DFT results

Measurements on Cu (Fm-3m) find a mean surface energy of 1.67 J/m². Within MACE-MPA-0 (machine-learned potential), the (10-10) surface of 4H-Cu (P63/mmc) (8.9 Å film) is found to have a surface energy of 1.3 J/m².
Se incorporated on the Cl sublattice (Se_{Cl}) (1-fold site) in triclinic zirconium tetrachloride (ZrCl4) (P-1) (1 of 24 replaced) was studied in r²SCAN+D3(BJ), where its lattice constant a equals 6.232 Å, its lattice constant b equals 6.322 Å, its lattice constant c equals 7.411 Å, its mean distance from the doped site to its nearest neighbour equals 2.517 Å and its change in volume per atom equals 1.099 %.
Experimentally, GeSb2Te4 (phase not stated) has a formation enthalpy of -92 kJ/mol. Within PET-MAD-S 1.6 (machine-learned potential), rhombohedral GST124 (GeSb2Te4) (R3m) (remark: doubtful: it includes the strain energy of another functional's geometry) is found to have a formation energy of -0.1 eV per atom.
Measurements on bulk Ga2Se3 (α, sphalerite, F-43m) find a smallest direct gap of 2.1 eV. The (0001) surface plane of hexagonal gallium(III) selenide (Ga2Se3) (P6122) (6.4-Å-thick slab) was studied in PBEsol, where its computed smallest direct gap equals 1.895 eV.
The (110) surface plane of monoclinic indium disilicate (In2Si2O7) (C2/m) (15.7-Å-thick slab) was studied in PBEsol, where its electron affinity equals 5.1 eV.
In experiments on MoN (phase not stated), the formation enthalpy is -17 kcal/mol. δ2-molybdenum mononitride was studied in optB88-vdW (remark: doubtful: it includes the strain energy of another functional's geometry), where its formation energy equals -0.3 eV per atom.
The (110) surface plane of tetragonal titanium disulfide (TiS2) (I-42d) (5.7-Å-thick slab) was studied in HSE03, where its electron affinity equals 5.2 eV.
the (110) tetragonal WAl4 surface (I4/m) (4.6-Å-thick slab) was studied in BLYP (remark: doubtful: it includes the strain energy of another functional's geometry), where its surface energy equals 1.1 J/m².
the (110) tetragonal PtAl surface (P4/mmm) (13.7-Å-thick slab) was studied in LDA, where its density of states within about 0.2 eV of the Fermi level equals 0.337 states/eV per atom.
A thin (10-10)-oriented layer of cadmium selenide (CdSe) (thickness ~11 Å, S replacing the outermost Se atoms) was studied in HSE06, where its computed smallest direct gap equals 2.238 eV.
Within LDA+SOC, Ru2Pt (Immm) is found to have a density of states within about 0.2 eV of the Fermi level of 0.868 states/eV per atom and a mean Fermi velocity of 4.410 10⁵ m/s.
Within PBE, trigonal MoAu5 (P-3m1) (remark: doubtful: the cell and its end members may not have kept one structure) is found to have an energy of mixing from Mo and Au in the Im-3m structure of 268.3 meV/atom.
Within PBE, Sc6TaNbO14 (C2) is found to have an electron effective mass of 1.57 electron masses.
Within SevenNet-l3i5 (machine-learned potential), the (001) face-centered cubic iridium surface (3.8-Å-thick slab) is found to have a surface energy of 1.7 J/m².
In experiments on SiO2 (amorphous), the electron affinity is 0.9 eV (298 K). The (110) surface plane of stishovite (silica) (5.9-Å-thick slab) was studied in LDA, where its electron affinity equals 4.2 eV.
Within PBEsol, monoclinic Al3In3SbAs4P (Cm) is found to have an electron effective mass of 0.07 electron masses.
As substituting for Si (site 1 of 3) in Fe2GeSi (P-6m2) (1 in 9) was studied in PBEsol, where its lattice constant a equals 4.877 Å, its lattice constant c equals 7.685 Å, its mean distance from the doped site to its 6 nearest neighbours equals 2.378 Å and its change in volume per atom equals 0.410 %.
Within r2SCAN, Pb incorporated on the Sn sublattice (Pb_{Sn}) in Hf2CSn MAX phase (12.5% Pb-doped) is found to have a lattice constant a of 3.337 Å, a lattice constant c of 14.39 Å, a mean distance from the doped site to its 12 nearest neighbours of 3.210 Å and a change in volume per atom of 0.491 %.
Ga incorporated on the Cd sublattice (Ga_{Cd}) (next to 3 Se and 1 Te) in rhombohedral Cd4SSeTe2 (R3m) (1 of 16 replaced) was studied in r2SCAN (remark: doubtful), where its substitution energy equals 1.1 eV.
Within PBE+D3(BJ), a sheet of HfZrTaSe6 (P312) (1 layer) is found to have a density of states within about 0.2 eV of the Fermi level of 0.401 states/eV per atom.
The (11-20) surface of GeSi2 (P3m1) (3.9 Å film, hydrogen-capped) was studied in PBE (remark: doubtful: it includes the strain energy of another functional's geometry), where its surface energy relative to the bulk and H2 molecules equals 0.172 J/m².
Within PBE, cubic CrW (Pm-3m) (remark: doubtful) is found to have a density of states within about 0.4 eV of the Fermi level of 0.570 states/eV per atom, a Drude plasma energy (mean over directions) of 5.067 eV, a resistivity times mean free path, ρλ (mean over directions) of 9.173 10⁻¹⁶ Ω m² and an energy of mixing from Cr and W in the Im-3m structure of 26.74 meV/atom.
Within SevenNet-l3i5 (machine-learned potential), a neutral missing O atom (V_{O}) in hexagonal silver(I) oxide (P-3m1) (27-atom host supercell, O-rich regime) is found to have a formation energy of -0.9 eV.
PtZnGa8 (C222) was studied in PET-MAD-S 1.6 (machine-learned potential), where its shear modulus (Hill average) equals 15.71 GPa, its Young's modulus (Hill average) equals 43.88 GPa, its Poisson's ratio (Hill average) equals 0.397, its longitudinal speed of sound in a polycrystal equals 3.537 km/s, its transverse speed of sound in a polycrystal equals 1.462 km/s and its elastic Debye temperature equals 186.3 K.
the (11-20) trigonal Mg2ZnSTe2 surface (P3m1) (8.7-Å-thick slab) was studied in HSE06@PBE, where its electron affinity equals 3.5 eV.
Within PBE, pyrite-type platinum dibismuthide (remark: doubtful) is found to have a density of states within about 0.4 eV of the Fermi level of 0.352 states/eV per atom.
the (100) monoclinic ZrTi2N3 surface (C2/m) (13.0-Å-thick slab) was studied in LDA, where its density of states within about 0.2 eV of the Fermi level equals 0.381 states/eV per atom.
Pb incorporated on the In sublattice (Pb_{In}) in trigonal InGa3Se2S2 (P3m1) (1 of 4 replaced) was studied in PBE+D3(BJ), where its lattice constant a equals 3.772 Å, its lattice constant c equals 16.03 Å, its mean distance from the doped site to its 4 nearest neighbours equals 2.701 Å and its change in volume per atom equals 1.210 %.
the (10-10) trigonal PbSn2SSe2 surface (P-3m1) (7.3-Å-thick slab) was studied in PBE, where its surface energy equals 0.3 J/m².
Within PBE, AuCuCd2Pb2 (F222) (remark: doubtful) is found to have a density of states within about 0.2 eV of the Fermi level of 0.350 states/eV per atom.
cubic platinum (Pt) (Fm-3m) was studied in WC (remark: doubtful), where its density of states within about 0.4 eV of the Fermi level equals 1.555 states/eV per atom.
Within PBE+D3, a nanosheet of monoclinic antimony tribromide (SbBr3) (C2/m) (1-layer-thick film) is found to have an ionization energy of 6.7 eV.